[DFT (PBEsol)] NbVSn2O8 in Immm, orthorhombic (remark: doubtful: the cell and its end members may not have kept one structure): mixing energy relative to VSn3O8 and Nb3VO8 in the Immm structure = -11.62 meV/atom